Relaxed structures from a DFT study of these cases:
- an O vacancy with added F near the interface of amorphous ZrO2 on amorphous Al2O3
- an O vacancy near the interface of amorphous ZrO2 on amorphous Al2O3

They can include metastable forms and reference structures, such as a clean host or a free molecule. Learned potentials proposed many of the starting structures, and made any amorphous part.

A periodic cell (Al52FO157Zr40, charge +2, net moment 1 μB), relaxed in r2SCAN:
250
Lattice="11 0 0 0 11 0 0 0 23.5601" pbc="T T T"
O 0.715 4.51 0.102
Zr 0.019 6.534 0.17
Zr 1.126 9.469 0.289
Zr 4.606 2.248 0.424
O 2.323 0.141 0.495
O 9.611 3.08 0.508
O 3.838 5.355 0.489
O 6.968 7.184 0.512
Zr 8.102 1.8 0.803
O 9.885 8.159 0.992
Zr 7.931 8.857 1.024
Zr 4.419 10 1.021
O 1.378 7.63 1.435
O 4.316 7.722 1.432
O 8.506 10.916 1.393
O 0.849 1.916 1.624
O 7.443 4.93 1.57
O 6.225 9.769 1.77
Zr 5.393 5.727 1.893
O 4.311 1.028 1.983
O 4.985 3.624 2.047
Zr 10.989 3.77 2.143
O 10.195 5.745 2.082
O 0.586 9.946 2.242
O 6.956 1.617 2.605
O 3.187 9.798 2.647
Zr 2.011 0.567 2.739
Zr 10.644 8.157 2.905
O 1.66 4.276 2.994
O 8.476 8.95 3.091
Zr 2.975 7.849 3.224
O 6.683 6.676 3.349
Zr 8.336 5.324 3.359
O 3.955 6.069 3.381
Zr 7.412 10.757 3.366
Zr 5.177 2.304 3.603
O 9.517 3.562 3.61
O 1.204 7.036 3.928
O 3.313 1.474 4.136
O 6.967 3.918 4.219
O 8.998 0.67 4.287
O 9.434 6.959 4.313
O 0.954 0.715 4.464
O 6.09 9.607 4.477
Zr 2.711 4.843 4.553
O 4.42 3.795 4.76
O 10.971 9.027 4.809
Zr 7.484 7.928 4.861
Zr 8.336 2.49 5.049
O 3.457 8.358 5.116
O 6.436 1.492 5.233
Zr 10.393 10.789 5.537
O 1.725 3.304 5.581
O 7.555 5.982 5.701
Zr 0.096 7.114 5.731
O 8.562 9.495 5.756
Zr 2.347 1.366 5.961
Zr 5.871 4.71 5.982
O 1.661 5.805 6.069
Zr 4.801 9.42 6.134
O 10.076 1.973 6.295
O 4.183 0.402 6.427
O 10.205 5.384 6.448
O 4.186 5.851 6.435
O 6.448 8.265 6.624
O 7.742 3.501 6.733
O 1.341 10.805 6.778
O 4.944 3.214 7.249
Zr 0.694 4.062 7.166
O 1.004 8.005 7.339
Zr 5.809 1.367 7.455
O 7.805 0.753 7.648
Zr 8.459 5.308 7.578
Zr 2.853 6.833 7.573
O 9.982 10.41 7.61
Zr 7.88 9.48 7.673
O 1.714 2.314 7.92
O 8.895 7.524 7.944
O 3.701 8.692 7.911
O 6.398 5.357 7.968
O 5.878 10.261 8.029
Zr 9.569 1.548 8.241
O 10.029 3.688 8.419
Zr 0.809 9.791 8.412
O 1.562 5.352 8.479
Zr 5.095 4.272 9.033
O 4.214 0.952 9.142
O 6.229 2.553 9.39
O 3.946 6.132 9.352
O 0.099 0.723 9.511
Zr 4.351 9.834 9.519
O 8.622 5.533 9.611
O 8.525 9.515 9.701
Zr 2.225 1.718 9.817
O 2.259 10.394 9.814
O 3.276 3.646 9.854
Zr 9.408 7.441 9.959
O 1.933 7.46 10.042
O 8.991 2.112 10.107
O 0.067 8.671 10.074
O 5.958 8.347 10.166
Zr 2.059 5.287 10.442
O 0.854 3.619 10.618
Zr 9.624 4.005 10.594
Zr 5.441 1.603 10.94
O 5.652 4.858 11.007
Zr 4.808 6.939 11.023
O 5.634 10.683 11.025
O 10.707 6.017 11.057
O 3.657 8.692 11.23
Zr 7.345 9.612 11.302
Zr 10.186 0.813 11.421
O 3.575 1.659 11.493
O 8.384 7.764 11.64
Zr 1.563 8.933 11.584
O 1.229 1.378 11.8
O 8.106 0.498 11.943
O 8.294 4.389 12.145
O 3.205 6.043 12.079
O 10.177 2.683 12.27
O 10.918 10.067 12.303
Al 0.88 3.139 12.37
Al 6.578 4.249 12.354
F 6.195 6.854 12.579
O 6.137 2.507 12.729
Al 10.837 6.257 12.833
Al 2.678 1.221 12.961
O 1.151 7.474 12.998
O 0.735 4.775 13.157
Al 7.741 7.406 13.312
O 7.259 9.174 13.312
O 2.133 10.436 13.364
Al 8.215 1.372 13.517
O 2.221 2.905 13.541
O 9.215 6.305 13.689
O 4.226 0.698 13.807
Al 2.814 6.65 13.77
O 9.819 0.712 13.887
O 6.694 4.737 14.044
O 3.587 8.25 14.123
Al 0.325 10.657 14.056
Al 8.478 4.612 14.188
Al 5.535 1.733 14.283
O 8.651 2.849 14.426
Al 3.606 10.049 14.433
O 6.937 0.662 14.551
O 4.439 5.956 14.582
Al 1.551 4.107 14.819
Al 6.889 9.901 14.872
O 0.882 1.196 15.03
O 6.865 7.325 14.987
Al 10.255 2.147 15.08
O 1.996 5.852 15.204
Al 4.968 7.621 15.165
Al 5.46 4.744 15.302
O 10.836 3.869 15.442
O 5.232 9.555 15.384
O 10.826 9.66 15.418
O 5.216 2.954 15.512
O 8.207 9.321 15.895
O 3.049 10.789 15.945
O 8.468 5.187 15.978
Al 2.186 1.339 16.221
O 2.374 3.193 16.152
Al 8.203 7.476 16.195
O 9.953 7.143 16.411
O 9.67 1.286 16.509
Al 10.232 5.21 16.608
Al 9.375 10.491 16.588
Al 0.07 8.485 16.711
O 4.363 7.428 16.818
Al 2.251 6.272 16.96
O 5.877 4.963 17.054
Al 4.343 10.351 17.179
O 5.289 0.793 17.32
Al 5.503 2.465 17.273
O 1.645 7.944 17.334
O 7.245 2.891 17.518
Al 7.655 4.689 17.512
O 0.706 5.546 17.515
O 7.362 7.213 17.722
O 8.05 0.051 17.826
Al 8.53 1.729 17.758
O 10.373 9.73 17.84
O 2.46 1.551 17.925
Al 2.531 3.397 17.943
O 3.185 5.206 18.026
Al 5.613 7.676 18.009
O 9.586 4.391 18.115
O 5.564 9.411 18.186
O 2.99 10.096 18.401
O 4.389 3.187 18.53
Al 4.884 5.006 18.603
Al 2.142 8.68 18.876
Al 6.929 10.27 18.896
O 1.157 3.579 19.108
Al 0.141 5.081 19.21
O 9.141 2.092 19.336
O 7.619 5.147 19.259
O 5.293 6.607 19.342
Al 2.653 0.533 19.447
Al 8.037 6.982 19.463
Al 10.687 10.397 19.454
O 9.766 6.866 19.649
O 0.835 0.662 19.741
O 7.697 8.88 19.686
Al 8.81 3.866 19.789
O 0.693 9.008 19.855
O 1.127 6.248 20.197
O 3.047 7.933 20.166
O 6.682 0.458 20.259
Al 0.957 2.347 20.367
O 5.322 4.433 20.402
O 2.717 2.036 20.453
Al 3.95 3.237 20.569
Al 0.021 7.571 20.613
O 9.427 10.802 20.588
Al 8.253 1.298 20.712
O 10.263 4.254 20.733
O 3.714 10.67 20.766
Al 2.693 6.325 21.012
O 7.83 3.057 21.061
Al 5.751 6.068 21.113
O 7.273 6.984 21.156
O 2.964 4.55 21.345
Al 3.953 8.925 21.347
Al 5.257 0.315 21.434
Al 7.224 8.719 21.371
O 5.033 2.236 21.588
O 5.645 9.391 21.658
Al 6.356 3.454 21.831
O 4.374 6.949 21.888
O 0.41 2.406 22.078
O 0.093 8.083 22.321
Al 9.467 10.631 22.342
O 8.409 1.019 22.491
Al 10.322 3.852 22.537
O 6.389 5.065 22.533
O 8.341 9.294 22.596
O 2.013 6.4 22.733
O 9.386 5.497 22.928
O 3.143 8.89 23.035
Al 2.487 4.547 23.114
O 0.023 10.953 23.052
O 5.098 0.357 23.221
Al 1.252 1.528 23.448
O 2.737 2.774 23.423
O 6.544 2.719 23.509
Al 7.719 5.684 23.501
Al 3.518 7.081 23.507

A periodic cell (Al52FO157Zr40, charge +1), relaxed in r2SCAN:
250
Lattice="11 0 0 0 11 0 0 0 23.5601" pbc="T T T"
O 0.689 4.506 0.132
Zr 0 6.556 0.149
Al 3.261 7.131 0.094
Zr 4.608 2.253 0.428
Zr 1.1 9.462 0.374
O 9.595 3.086 0.521
O 7.049 7.253 0.488
O 2.303 0.145 0.565
O 3.71 5.406 0.551
Zr 8.118 1.773 0.833
O 10.078 8.277 1.036
Zr 4.476 9.98 1.048
Zr 8.021 8.903 1.08
O 1.639 7.54 1.285
O 4.363 7.766 1.419
O 8.591 10.916 1.407
O 7.421 4.983 1.576
O 0.84 1.933 1.656
O 6.301 9.811 1.778
Zr 5.345 5.788 1.868
O 4.339 1.061 1.986
O 4.99 3.659 2.002
Zr 10.998 3.794 2.148
O 10.217 5.856 2.099
O 0.753 9.798 2.382
O 6.966 1.598 2.6
O 3.322 9.856 2.707
Zr 2.079 0.584 2.754
O 1.631 4.305 3.037
Zr 10.642 8.026 3.033
O 8.506 8.921 3.117
Zr 2.968 7.918 3.256
Zr 8.276 5.324 3.387
O 3.944 6.133 3.374
O 6.651 6.702 3.358
Zr 7.422 10.758 3.477
Zr 5.196 2.368 3.583
O 9.492 3.59 3.561
O 1.246 7.025 3.938
O 3.331 1.541 4.121
O 9.095 0.723 4.154
O 6.934 3.895 4.205
O 0.978 0.742 4.439
O 9.4 6.929 4.376
O 6.044 9.537 4.457
Zr 2.668 4.967 4.575
O 4.401 3.88 4.706
Zr 7.476 7.928 4.868
O 10.911 8.942 4.936
Zr 8.368 2.474 4.992
O 6.503 1.398 5.143
O 3.425 8.393 5.153
Zr 10.411 10.813 5.49
O 1.81 3.364 5.607
O 8.455 9.69 5.613
O 7.536 5.941 5.661
Zr 2.358 1.385 5.954
Zr 5.815 4.739 5.987
Zr 10.969 7.126 6.004
Zr 4.791 9.434 6.144
O 1.657 5.879 6.168
O 10.048 1.908 6.257
O 10.255 5.144 6.267
O 4.158 0.413 6.365
O 4.207 5.93 6.434
O 7.749 3.426 6.694
O 6.516 8.278 6.651
O 1.323 10.817 6.715
O 4.903 3.262 7.215
Zr 0.799 4.087 7.198
Zr 5.81 1.417 7.43
Zr 8.527 5.227 7.434
O 1.126 8.052 7.442
O 9.395 7.368 7.53
O 7.815 0.765 7.646
Zr 7.842 9.647 7.58
O 9.963 10.425 7.566
Zr 2.911 6.875 7.676
O 1.667 2.273 7.897
O 5.855 10.332 7.919
O 6.476 5.297 7.969
O 3.777 8.721 7.959
Zr 9.587 1.548 8.23
O 10.091 3.648 8.387
Zr 0.816 9.872 8.406
O 1.562 5.423 8.556
O 4.185 1.054 9.052
Zr 5.182 4.231 9.07
O 6.3 2.445 9.19
O 8.789 5.597 9.409
O 4.101 6.034 9.417
O 0.043 0.711 9.525
O 8.412 9.164 9.469
Zr 4.38 10.019 9.518
Zr 9.579 7.466 9.736
O 2.264 10.473 9.741
Zr 2.231 1.75 9.826
O 3.28 3.6 9.768
O 0.14 8.714 10.017
O 8.985 2.142 10.116
O 5.779 8.408 10.151
O 2.344 7.39 10.314
Zr 9.726 4.033 10.465
Zr 2.182 5.265 10.483
O 0.917 3.589 10.602
O 5.91 10.852 10.707
Zr 5.493 1.762 10.921
O 10.787 5.979 11.019
O 5.543 3.96 11.125
Zr 4.394 7.298 11.065
Zr 7.28 9.438 11.314
O 3.664 9.157 11.449
Zr 10.147 0.855 11.466
O 3.614 1.514 11.486
O 8.525 7.633 11.511
Zr 1.564 8.97 11.577
O 8.141 4.678 11.722
O 1.224 1.389 11.826
O 8.271 0.171 11.939
F 6.194 6.526 12.145
O 3.319 5.894 12.207
O 10.149 2.838 12.258
O 10.924 10.068 12.283
Al 0.899 3.125 12.369
Al 6.719 3.91 12.386
Al 7.932 6.304 12.463
O 6.677 2.174 12.637
Al 10.947 6.204 12.779
Al 2.72 1.197 12.979
O 1.194 7.451 12.995
O 0.887 4.771 13.147
O 6.663 9.1 13.105
O 2.077 10.445 13.399
Al 8.01 1.222 13.484
O 2.204 2.842 13.592
O 9.335 5.989 13.598
O 9.784 0.75 13.812
Al 2.796 6.556 13.801
O 4.197 0.656 13.928
O 6.921 4.789 13.942
Al 0.28 10.659 14.028
O 3.512 8.174 14.181
Al 3.502 9.989 14.445
O 8.555 2.749 14.465
Al 8.707 4.49 14.486
O 6.963 0.362 14.655
O 4.462 5.897 14.656
Al 1.516 4.087 14.822
Al 6.782 9.489 14.799
Al 5.453 1.225 14.998
Al 10.16 2.081 15.045
O 0.782 1.204 15.07
Al 5.609 4.742 15.21
O 6.623 7.49 15.218
O 10.638 3.965 15.35
O 1.994 5.81 15.259
Al 4.838 7.569 15.271
O 5.368 2.979 15.413
O 10.783 9.666 15.396
O 5.074 9.563 15.485
O 8.213 9.237 15.839
O 2.889 10.724 15.965
O 8.393 5.27 16.078
Al 2.087 1.3 16.249
O 2.239 3.167 16.197
Al 8.126 7.437 16.195
O 9.924 7.134 16.408
O 9.608 1.254 16.509
Al 9.291 10.458 16.536
Al 10.225 5.29 16.68
Al 0.033 8.499 16.691
O 5.164 0.935 16.805
O 4.225 7.392 16.942
Al 2.285 6.282 17
O 5.859 4.867 17.077
Al 4.302 10.337 17.093
Al 5.501 2.637 17.221
O 1.597 7.946 17.335
O 0.718 5.529 17.544
O 7.25 2.872 17.565
Al 7.639 4.683 17.598
O 7.976 0.02 17.827
Al 8.507 1.682 17.784
O 7.338 7.202 17.788
O 10.31 9.737 17.819
O 2.481 1.521 17.942
Al 2.504 3.369 17.97
Al 5.583 7.711 18.037
O 9.573 4.398 18.139
O 3.166 5.159 18.08
O 5.573 9.486 18.159
O 3.028 10.089 18.407
O 4.397 3.147 18.549
Al 4.865 5.012 18.644
Al 2.147 8.676 18.86
Al 6.968 10.204 18.972
O 1.128 3.538 19.128
Al 0.148 5.057 19.237
O 7.606 5.12 19.321
O 9.128 2.075 19.352
O 5.285 6.619 19.373
Al 10.671 10.386 19.431
Al 2.65 0.505 19.473
Al 8.001 6.954 19.522
O 0.829 0.642 19.747
O 9.735 6.854 19.677
Al 8.813 3.848 19.823
O 7.666 8.826 19.778
O 0.682 9.001 19.818
O 1.127 6.251 20.162
O 3.037 7.935 20.164
O 6.665 0.445 20.266
Al 0.954 2.317 20.399
O 5.3 4.441 20.425
O 2.715 2.016 20.467
Al 3.942 3.224 20.598
Al 0.016 7.569 20.596
O 9.416 10.786 20.576
Al 8.239 1.286 20.737
O 10.261 4.248 20.758
O 3.709 10.646 20.784
Al 2.68 6.322 21.016
O 7.822 3.049 21.085
Al 5.673 6.074 21.188
O 7.237 6.93 21.224
O 2.95 4.534 21.35
Al 3.927 8.885 21.401
Al 5.245 0.29 21.456
Al 7.207 8.662 21.479
O 5.037 2.229 21.595
O 5.63 9.367 21.7
Al 6.354 3.449 21.868
O 4.29 6.955 21.946
O 0.403 2.4 22.101
O 0.049 8.083 22.295
Al 9.492 10.618 22.336
O 8.421 0.997 22.497
Al 10.311 3.846 22.566
O 6.313 5.055 22.606
O 8.379 9.281 22.618
O 1.919 6.356 22.662
O 9.369 5.496 22.938
Al 2.454 4.546 23.12
O 3.08 8.92 23.051
O 0.033 10.955 23.071
O 5.087 0.353 23.23
O 2.727 2.772 23.427
Al 1.239 1.522 23.486
O 6.56 2.689 23.516
Al 7.699 5.71 23.501

A periodic cell (Al52FO157Zr40, charge +1), relaxed in r2SCAN:
250
Lattice="11 0 0 0 11 0 0 0 23.5601" pbc="T T T"
O 0.693 4.502 0.131
Al 3.274 7.126 0.074
Zr 0.012 6.55 0.154
Zr 4.608 2.257 0.418
Zr 1.103 9.457 0.367
O 9.599 3.088 0.511
O 3.716 5.403 0.545
O 7.063 7.235 0.513
O 2.305 0.141 0.565
Zr 8.113 1.792 0.814
Zr 4.467 9.977 1.022
O 10.084 8.274 1.052
Zr 8.031 8.886 1.067
O 1.647 7.544 1.274
O 4.366 7.766 1.405
O 8.568 10.931 1.429
O 7.438 4.972 1.588
O 0.839 1.925 1.658
O 6.295 9.792 1.753
Zr 5.354 5.785 1.861
O 4.333 1.076 1.988
O 4.996 3.671 1.994
Zr 10.995 3.788 2.147
O 10.22 5.85 2.113
O 0.768 9.796 2.385
O 6.965 1.629 2.605
O 3.34 9.865 2.702
Zr 2.078 0.58 2.757
O 1.627 4.298 3.04
Zr 10.669 8.024 3.048
O 8.497 8.935 3.123
Zr 2.985 7.924 3.238
Zr 8.292 5.338 3.393
O 3.951 6.142 3.37
O 6.656 6.699 3.368
Zr 7.408 10.775 3.396
Zr 5.171 2.392 3.584
O 9.489 3.577 3.568
O 1.282 7.017 3.906
O 3.317 1.547 4.136
O 6.946 3.924 4.217
O 9.025 0.686 4.262
O 9.412 6.952 4.391
O 0.965 0.737 4.451
O 6.084 9.609 4.491
Zr 2.638 5.005 4.574
O 4.388 3.918 4.682
Zr 7.472 7.946 4.88
O 10.963 8.947 4.946
Zr 8.361 2.495 5.024
O 6.437 1.49 5.184
O 3.454 8.412 5.151
Zr 10.423 10.797 5.529
O 1.799 3.399 5.621
O 7.544 5.979 5.692
O 8.556 9.55 5.709
Zr 5.822 4.776 5.949
Zr 2.326 1.413 5.961
Zr 10.898 7.147 6.07
O 1.595 5.917 6.169
Zr 4.78 9.464 6.161
O 10.078 1.98 6.274
O 10.198 5.166 6.285
O 4.129 0.438 6.402
O 4.165 5.935 6.433
O 7.724 3.452 6.718
O 6.493 8.323 6.673
O 1.297 10.852 6.762
O 4.881 3.303 7.181
Zr 0.749 4.116 7.2
Zr 5.811 1.466 7.364
Zr 8.506 5.238 7.53
O 1.11 8.092 7.455
O 7.823 0.8 7.564
Zr 7.833 9.685 7.597
O 9.948 10.464 7.609
Zr 2.883 6.904 7.657
O 9.399 7.305 7.683
O 1.643 2.323 7.916
O 6.444 5.364 7.935
O 3.778 8.746 7.98
O 5.855 10.395 7.97
Zr 9.572 1.615 8.232
O 10.042 3.729 8.433
Zr 0.774 9.875 8.453
O 1.548 5.451 8.553
Zr 5.146 4.295 9
O 4.165 1.104 9.104
O 6.279 2.491 9.137
O 4.087 6.096 9.407
O 0.042 0.769 9.525
O 8.406 9.279 9.525
Zr 4.347 10.06 9.53
O 8.607 5.561 9.569
O 2.245 10.505 9.747
Zr 2.202 1.787 9.828
O 3.273 3.653 9.77
Zr 9.482 7.423 9.909
O 8.945 2.159 10.111
O 0.077 8.722 10.064
O 5.782 8.484 10.221
O 2.301 7.404 10.345
Zr 2.15 5.288 10.48
O 0.874 3.645 10.644
Zr 9.619 4.036 10.605
O 5.809 10.925 10.837
Zr 5.435 1.859 10.853
O 5.633 4.068 11.032
O 10.678 6.042 11.082
Zr 4.371 7.316 11.07
Zr 7.304 9.595 11.226
O 3.635 9.171 11.441
Zr 10.18 0.832 11.452
O 3.589 1.674 11.499
O 8.397 7.754 11.584
Zr 1.53 8.951 11.62
O 1.233 1.388 11.813
O 8.21 0.353 11.948
O 8.297 4.424 12.164
O 3.284 5.9 12.209
O 10.165 2.714 12.26
F 6.122 6.647 12.322
O 10.902 10.075 12.327
Al 0.871 3.148 12.392
Al 6.621 4.09 12.424
O 6.398 2.285 12.832
Al 10.809 6.266 12.858
Al 2.69 1.208 12.958
O 1.153 7.453 13.029
O 0.699 4.772 13.2
Al 7.604 7.303 13.17
O 7.033 9.065 13.197
O 2.087 10.448 13.421
Al 8.135 1.363 13.489
O 2.195 2.882 13.576
O 9.158 6.31 13.693
O 4.226 0.651 13.812
Al 2.795 6.575 13.821
O 9.807 0.751 13.874
O 6.672 4.684 14.067
O 3.583 8.192 14.108
Al 0.295 10.672 14.079
Al 8.474 4.606 14.202
Al 5.579 1.598 14.336
O 8.626 2.84 14.444
Al 3.581 10.013 14.428
O 6.977 0.526 14.604
O 4.405 5.898 14.665
Al 6.857 9.759 14.819
Al 1.519 4.075 14.854
O 6.804 7.281 14.919
O 0.838 1.188 15.098
Al 10.207 2.125 15.102
O 1.963 5.817 15.248
Al 4.936 7.567 15.19
Al 5.434 4.672 15.319
O 5.199 9.503 15.41
O 10.789 9.64 15.414
O 5.22 2.877 15.512
O 10.802 3.849 15.474
O 8.195 9.222 15.837
O 3.04 10.768 15.949
O 8.435 5.213 15.99
Al 8.187 7.361 16.128
Al 2.173 1.314 16.243
O 2.367 3.176 16.182
O 9.958 7.101 16.405
O 9.608 1.232 16.507
Al 10.228 5.199 16.628
Al 9.317 10.43 16.563
Al 0.05 8.462 16.704
O 4.331 7.397 16.85
Al 2.245 6.245 16.994
O 5.855 4.906 17.07
Al 4.335 10.317 17.174
O 5.263 0.769 17.337
Al 5.483 2.438 17.291
O 1.623 7.918 17.335
O 7.229 2.854 17.52
Al 7.64 4.652 17.518
O 0.703 5.504 17.539
O 7.342 7.186 17.696
Al 8.484 1.661 17.763
O 10.336 9.7 17.831
O 8.009 10.98 17.825
O 2.464 1.53 17.946
Al 2.522 3.375 17.97
Al 5.6 7.653 18.021
O 9.566 4.366 18.116
O 3.182 5.18 18.068
O 5.542 9.383 18.206
O 2.974 10.07 18.396
O 4.39 3.164 18.574
Al 4.89 4.987 18.639
Al 2.13 8.654 18.875
Al 6.91 10.22 18.928
O 1.145 3.541 19.135
Al 0.132 5.044 19.223
O 9.098 2.062 19.333
O 7.594 5.114 19.255
O 5.297 6.593 19.369
Al 10.676 10.373 19.438
Al 2.66 0.497 19.458
Al 7.993 6.947 19.472
O 9.726 6.842 19.658
O 7.655 8.827 19.728
O 0.833 0.63 19.752
Al 8.793 3.84 19.788
O 0.675 8.981 19.84
O 1.115 6.236 20.16
O 3.042 7.913 20.159
O 6.674 0.425 20.277
Al 0.969 2.305 20.392
O 5.321 4.432 20.446
O 2.723 1.996 20.475
Al 3.951 3.21 20.578
Al 10.997 7.546 20.598
O 9.422 10.783 20.578
Al 8.235 1.28 20.727
O 10.24 4.24 20.74
O 3.724 10.629 20.765
Al 2.678 6.306 21.002
O 7.82 3.049 21.077
Al 5.687 6.076 21.185
O 7.248 6.934 21.196
O 2.959 4.523 21.341
Al 5.249 0.285 21.447
Al 7.22 8.672 21.432
Al 3.941 8.873 21.384
O 5.04 2.222 21.595
O 5.639 9.358 21.713
Al 6.349 3.46 21.85
O 4.298 6.95 21.943
O 0.407 2.399 22.094
O 0.039 8.066 22.301
Al 9.492 10.617 22.329
O 8.422 0.997 22.498
Al 10.312 3.846 22.545
O 6.327 5.064 22.612
O 8.377 9.277 22.611
O 1.924 6.349 22.654
O 9.381 5.496 22.94
O 3.082 8.919 23.038
Al 2.458 4.542 23.11
O 0.027 10.952 23.081
O 5.088 0.358 23.227
O 2.725 2.769 23.43
Al 1.24 1.522 23.483
O 6.559 2.701 23.509
Al 7.714 5.696 23.511
